{"compound": "Be-substituted rocksalt MgO (5 Be_Mg per 16-f.u. cell)", "system": "lowest arrangement found, stress-free, space group P1", "method": "r2SCAN+rVV10", "remark": "not checked against measurements; the rock-salt cell is probably only metastable", "mean bond length of Mg [Å]": 2.078, "shortest bond of Mg [Å]": 1.955, "effective coordination number of Mg": 5.8, "largest displacement of Mg from its ideal site [Å]": 0.22, "mean bond length of Be [Å]": 1.583, "shortest bond of Be [Å]": 1.533}
{"compound": "CoAl", "space_group": "Pm-3m", "system": "free-standing 0.4 nm thick (110) film, 2 atomic layers, 300 K, current along [1-10]", "method": "RPBE on rescaled PBEsol geometries", "remark": "not checked against measurements; functionals differ widely on its moments", "ballistic conductance per width (Fermi level shifted by -0.2 eV) [G₀/nm]": 7.69, "ballistic conductance per width (Fermi level shifted by -0.1 eV) [G₀/nm]": 7.26, "ballistic conductance per width (Fermi level shifted by +0.1 eV) [G₀/nm]": 7.46, "ballistic conductance per width (Fermi level shifted by +0.2 eV) [G₀/nm]": 7.17}
{"compound": "HfCl4 adsorbed on clean tetragonal W2N(001) (β-Mo2N type)", "system": "coverage 0.68 per nm², intact", "method": "r2SCAN+rVV10", "remark": "the surface is metastable, as it has a lower form", "deformation energy of the surface [eV]": 0.50, "deformation energy of the adsorbate [eV]": 2.98, "interaction energy of the deformed adsorbate and surface [eV]": -8.22, "nonlocal dispersion term of the adsorption energy [eV]": -0.85, "zero-point energy change on adsorption [eV]": 0.04, "highest harmonic wavenumber of the adsorbate [cm-1]": 292}
{"compound": "CoSi2 (cobalt disilicide)", "space_group": "Fm-3m, #225", "system": "Pt_Si center", "method": "r2SCAN", "remark": "not checked against measurements", "formation energy relative to that of Pt's most stable site (extreme Co-rich limit, where a native defect costs no energy) [eV]": 1.47, "formation energy relative to that of Pt's most stable site (extreme Si-rich limit, where a native defect costs no energy) [eV]": 2.87, "formation energy relative to that of Pt's most stable site (chemical potentials midway between their two extremes) [eV]": 2.17}
{"compound": "reaction of Si(NH2)(OH)2-NHSiH3 (SiN cluster model) with liquid water to break the Si-N bond", "system": "3 further explicit waters, in pure water, associative path", "method": "ωB97M-V/SMD//B3LYP-D4", "remark": "this method missed its lab check; in ωB97M-V/SMD it lies below a neighboring minimum, so is no barrier from that side", "Gibbs energy of the third transition state relative to the separated reactants (H transfer, 25 °C) [kJ/mol]": 28.6, "Gibbs energy of the fourth transition state relative to the separated reactants (Si-N breaks, 25 °C) [kJ/mol]": 16.2}
{"compound": "gaseous MnCp(NH2)", "system": "name: amido(cyclopentadienyl)manganese", "method": "binary-encounter-Bethe (BEB) theory on Hartree-Fock orbitals with an ωB97M-V threshold", "remark": "not checked against measurements; Hartree-Fock's electronic state may differ from DFT's", "total electron-impact ionization cross section at 8 eV [Å²]": 0.0526, "total electron-impact ionization cross section at 10 eV [Å²]": 0.662, "total electron-impact ionization cross section at 12 eV [Å²]": 1.69, "total electron-impact ionization cross section at 15 eV [Å²]": 3.20, "total electron-impact ionization cross section at 20 eV [Å²]": 6.46, "total electron-impact ionization cross section at 30 eV [Å²]": 11.4}
{"compound": "vacancy of Mo in free-standing monolayer MoSSe (Janus 2H)", "method": "r2SCAN+rVV10", "remark": "such values missed their lab check", "transition level above valence band (+1/0) [eV]": 0.01, "transition level below conduction band (+1/0) [eV]": 1.65, "transition level relative to the vacuum level (+1/0) [eV]": -5.87, "transition level above valence band (0/-1) [eV]": 0.94, "transition level below conduction band (0/-1) [eV]": 0.73, "transition level relative to the vacuum level (0/-1) [eV]": -4.94}
{"compound": "isolated Mn⁰–Cs⁰ atom pair", "system": "lowest electronic state found, the interaction energy over the bare nuclei's repulsion", "method": "scalar-relativistic r2SCAN", "remark": "not checked against measurements", "screening function (0.3 Å apart)": 0.129, "screening function (0.35 Å apart)": 0.102, "screening function (0.4 Å apart)": 0.0816, "screening function (0.45 Å apart)": 0.0659, "screening function (0.5 Å apart)": 0.0525, "screening function (0.6 Å apart)": 0.0340}
{"compound": "clean Mo(110)", "system": "reaction OctSH → C8H17S* + H* (by C-H scission; OctSH = 1-octanethiol), 1.54 nm² cell, gas at 10 Pa", "method": "transition-state theory on optB88-vdW//r2SCAN+rVV10", "remark": "r2SCAN+rVV10 missed its lab check on sticking probabilities; assumes that the H is carried off; with estimated vibrations", "log10 of the net rate per site in s⁻¹, ignoring competing reactions (150 °C)": 3.1, "log10 of the net rate per site in s⁻¹, ignoring competing reactions (250 °C)": 4.2, "log10 of the net rate per site in s⁻¹, ignoring competing reactions (350 °C)": 4.2, "log10 of the net rate per site in s⁻¹, ignoring competing reactions (450 °C)": 4.2}
{"compound": "substitutional Cl at the O site in low-density amorphous InGaZnO4 (ρ = 4.75 g/cm³)", "system": "at an O site originally bonded to Ga at 1.88 Å, Zn at 2.01 Å, In at 2.26 Å, In at 2.45 Å", "method": "DD-PBE0", "remark": "a learned potential made the glass; not checked against measurements; one site in one model", "reaction energy of filling the O vacancy (negative if favourable) (from ½Cl2, charge 0 when empty and +1 when filled, Fermi level at the conduction band minimum) [eV]": -1.61, "reaction energy of filling the O vacancy (negative if favourable) (from ½Cl2, charge +2 when empty and +1 when filled, Fermi level at the conduction band minimum) [eV]": -3.02}
{"compound": "CoI adsorbed on Co(0001)", "method": "rev-vdW-DF2", "net Bader charge on the adsorbate [e]": -0.12, "work function change on adsorption (one adsorbate per 0.85 nm²) [eV]": -0.59, "highest harmonic wavenumber of the adsorbate [cm-1]": 225}
{"compound": "amorphous indium gallium zinc oxide with an atomic ratio of In:Ga:Zn = 2:1:2", "system": "O atom (neighbours Ga at 1.83 Å (which has 4 O), Ga at 1.86 Å (5 O), Zn at 2.11 Å (5 O); 3.39 Å from the defect) at an O vacancy (charge 0; the missing O was bonded to 2 In and 2 Zn; nearest metals In at 2.0 Å, In at 2.2 Å, Zn at 2.6 Å, Zn at 3.1 Å and In at 3.7 Å)", "method": "r2SCAN", "remark": "not checked against measurements; a learned potential made the glass; it may ionize in a larger cell; with the core hole its sign may differ", "initial-state O 1s binding-energy shift (relative to its element's mean in the defect-free film) [eV]": -0.40, "initial-state O 1s binding-energy shift (relative to the same atom without the defect) [eV]": -0.41}
{"compound": "BuSH adsorbed on W(110), with half a layer of O in threefold hollows (2×1)", "system": "coverage 0.88 per nm², intact", "method": "vdW-DF2", "remark": "at best metastable, as a reacted form is lower in r2SCAN+rVV10", "shortest bond from adsorbate S to surface W [Å]": 2.80}
{"compound": "Al(CH3)2Br_ads → Al(CH3)2_ads + Br_ads on aluminum-terminated Al3Ti(110)", "method": "harmonic transition-state theory on r2SCAN+rVV10//rev-vdW-DF2", "remark": "the same calculation in rev-vdW-DF2 missed its lab check on barriers; an adsorbate has partly split; only an estimate, as no saddle converged", "log10 of the forward rate constant in s⁻¹ (200 °C)": 13.0, "log10 of the forward rate constant in s⁻¹ (300 °C)": 13.1, "log10 of the forward rate constant in s⁻¹ (400 °C)": 13.1}
{"compound": "gas-phase dissociative electron attachment e⁻ + Al2Me6 → AlMe3⁻ + AlMe3", "method": "r2SCAN-D4//ωB97X-D3(BJ)", "remark": "not checked against measurements", "thermochemical threshold energy at 0 K [eV]": 0.91}
{"compound": "isolated C⁰–Co⁰ atom pair", "system": "lowest electronic state found, relative to the separate atoms", "method": "scalar-relativistic CCSD(T)", "remark": "not checked against measurements", "interaction energy (1.4 Å apart) [eV]": -2.906}
{"compound": "gaseous W(O)Me⁺", "system": "triplet, cation of: methyloxotungsten", "method": "B2GP-PLYP-D3(BJ)//ωB97X-D3(BJ)", "remark": "the singlet is spin-contaminated, so the true gap is probably about twice this", "electronic energy of the singlet relative to the triplet [eV]": 0.28}
{"compound": "w-GaN with a 180° domain wall on (11-20)", "system": "the armchair inversion boundary, at +3% biaxial strain across the polar axis", "method": "HSE06 on r2SCAN+rVV10 geometries", "remark": "not checked against measurements; small changes of the gap are unreliable", "computed band gap (of a single domain, on the supercell's k-mesh) [eV]": 2.8, "computed band gap (with the walls, on the supercell's k-mesh) [eV]": 2.8, "valence band edge relative to a single domain's [eV]": 0.04, "conduction band edge relative to a single domain's [eV]": 0.01}
{"compound": "the reaction Si2H6* → SiH3SiH2* + H* on Si-terminated Mo3Si(110)", "method": "RPBE//rev-vdW-DF2", "remark": "not checked against measurements; an adsorbate has partly split", "reaction energy (each species adsorbed separately) [eV]": -0.31}
{"compound": "the reaction CH2NH* → CHNH* + H* on Ru/Si-terminated CsCl-type RuSi(110)", "method": "rev-vdW-DF2", "C-H distance in the transition state (breaking bond) [Å]": 1.56, "magnitude of the transition state's imaginary frequency (rigid slab) [cm-1]": 678, "net Bader charge on the adsorbate in the transition state [e]": -0.77, "zero-point correction to the forward barrier [eV]": -0.14}
{"compound": "amorphous In-Zn-O with In:Zn = 1:1", "system": "O atom (bonded to 2 In and 2 Zn at 2.08 to 2.21 Å), defect-free, quenched sample 3", "method": "r2SCAN with semicore states", "remark": "such values missed their lab check; a learned potential made the glass", "quadrupole coupling C_Q of ¹⁷O [MHz]": 1.56}
{"compound": "antipolar orthorhombic (Pbca) ZrO2 with Ga on 12.5% of the cation sites and Ta on 12.5% of the cation sites", "system": "stress-free, one quasi-random Zr24Ga4Ta4O64 cell", "method": "r2SCAN+rVV10", "remark": "not checked against measurements", "energy relative to the polar Pca21 phase [meV per formula unit]": 17.0}
{"compound": "bixbyite indium(III) oxide", "system": "N_O center, charge 0, C1 symmetry", "method": "r2SCAN", "mean distance from N to 3 In neighbours (for the defect's N) [Å]": 2.171, "net spin moment [μB]": 1}
{"compound": "amorphous Ga2O3 (a-Ga2O3)", "system": "O atom (neighbours Ga at 1.83 Å (which has 4 O), Ga at 1.92 Å (3 O), Ga at 1.92 Å (5 O); 3.17 Å from the defect) at an O vacancy (charge +1; the missing O was bonded to 2 Ga; nearest metals Ga at 1.9 Å, Ga at 2.9 Å, Ga at 3.1 Å, Ga at 3.4 Å and Ga at 3.5 Å)", "method": "r2SCAN", "remark": "a learned potential made the glass; this form is never the stable one in HSE06", "net s spin on the atom (in its PAW sphere) [electrons]": 0.009, "net p spin on the atom (in its PAW sphere) [electrons]": 0.058}